First-principles data

Li5GaO4 in Pbca was studied in r²SCAN, where its energy above hull (E_hull) equals 0.0 meV per atom, its cohesive energy E_c equals 4.31 eV/atom and its volumetric mass density equals 2.97 g cm⁻³. CdMnCrS4 in Imma was studied in r²SCAN, where its average net Bader charge per Cd atom equals 0.94 e, its average net Bader charge per Mn atom equals 1.36 e, its average net Bader charge per Cr atom equals 1.44 e and its average net Bader charge per S atom equals -0.93 e. TiGaAl in Cmcm was studied in r²SCAN, where its Al–Al nearest-neighbor distance equals 2.68 Å and its nearest-neighbour bond length d(Ti–Ga) equals 2.68 Å. NiGa in C2/m was studied in r²SCAN, where its plasma frequency ω_p equals 4.83 eV, its root-mean-square Fermi velocity equals 5.13 ×10⁵ m/s, its interconnect figure of merit ρλ equals 12.0 ×10⁻¹⁶ Ω m², its ħω_p,min equals 3.27 eV, its largest principal value of ω_p equals 6.15 eV and its ρλ product along the best axis equals 7.99 ×10⁻¹⁶ Ω m². Within r2SCAN+U, LiTl2MnF6 in I4/mmm is found to have a V_zz(Li) of -0.24 ×10²¹ V/m², a lithium electric field gradient (EFG) asymmetry parameter of 0.00, a magnitude of the Li quadrupole coupling constant of 0.229 MHz, a maximum lithium nuclear quadrupole resonance (NQR) frequency of 0.115 MHz, a V_zz(Tl) of 2.77 ×10²¹ V/m² and a thallium electric field gradient (EFG) asymmetry parameter of 0.00. Mg2In2Sn in C2/c was studied in r²SCAN, where its plasma frequency ω_p equals 6.56 eV, its root-mean-square Fermi velocity equals 10.6 ×10⁵ m/s, its interconnect figure of merit ρλ equals 12.8 ×10⁻¹⁶ Ω m², its ħω_p,min equals 6.34 eV, its largest principal value of ω_p equals 6.87 eV and its ρλ product along the best axis equals 11.7 ×10⁻¹⁶ Ω m². Ta2WMo6 in C2/m was studied in r²SCAN, where its average net Bader charge per Ta atom equals 0.58 e, its average net Bader charge per W atom equals -0.37 e and its average net Bader charge per Mo atom equals -0.13 e. Within r2SCAN+rVV10, NaTlAc2Te4 in P2/m is found to have an n-type DOS effective mass of 1.3 m₀, a conduction band effective density of states N_c at 300 K of 3.5e+19 per cm³, a ΔE to next CB of 0.00 eV, a m_h of 0.37 m₀, a valence band DOS mass of 0.36 m₀ and a N_V (300 K) of 5.5e+18 per cm³. MnPt5Si in P4/mmm was studied in r²SCAN, where its μ_0M_s equals 0.48 T and its spin polarisation at the Fermi level equals 18 %. Y7Ge3N2 in Cmmm was studied in r²SCAN, where its imaginary part of the interband dielectric function at 3 eV equals 13 and its imaginary part of the interband dielectric function at 5 eV equals 8.8. La4Bi2S9 in Pnma was studied in r2SCAN+rVV10, where its effective mass of electrons along the crystallographic b axis equals 0.52 m₀, its electron effective mass along [001] equals 0.89 m₀ and its effective mass of electrons along the crystallographic a axis equals 1.3 m₀. DyCrO3 in Pnma was studied in r2SCAN+U, where its effective mass of electrons along the crystallographic a axis equals 1.2 m₀, its electron effective mass along [001] equals 1.2 m₀ and its effective mass of electrons along the crystallographic b axis equals 1.7 m₀. Ta6Mn5Ir in Immm was studied in r²SCAN, where its N(E_F) with SOC equals 0.36 per eV per atom and its cohesive energy with SOC equals 5.83 eV/atom. Within r²SCAN, NaMgGaF6 in P-31c is found to have a nearest-neighbour bond length d(Ga–F) of 1.90 Å, a nearest-neighbour bond length d(Mg–F) of 1.99 Å and a nearest-neighbour bond length d(Na–F) of 2.32 Å. Within r²SCAN, BaCaSi2 in Pmc2_1 is found to have an average net Bader charge per Ba atom of 1.09 e, an average net Bader charge per Ca atom of 1.34 e and an average net Bader charge per Si atom of -1.21 e. Within r2SCAN shifted to the HSE06 gap, CaLa2NpN4 in Fmm2 is found to have a computed absorption edge offset above E_g of 0.41 eV, a direct absorption edge (α = 10 μm⁻¹) of 1.50 eV, an α_direct at λ = 589 nm of 18 per μm and an ideal PCE at 0.5 μm absorber thickness (direct transitions only) of 20.5 %.